Calculated properties

Formula, System, Functional, Remark, Kinetic energy of the Si ejected from the back [eV], Exit angle of the Si ejected from the back (from the normal) [degrees]
dimerized Si(100) (2×1) with a single F chemisorbed on every dimer atom, "one impact of a neutral 25 eV F atom, normal incidence, impact parameter 1.31 Å to Si (2.5 Å below the top) and 0.63 Å to another Si (3.9 Å below the top), slab at 0 K", r2SCAN molecular dynamics, "not checked against measurements; the slab is thin for this impact; one trajectory, not a mean", 5.42, 11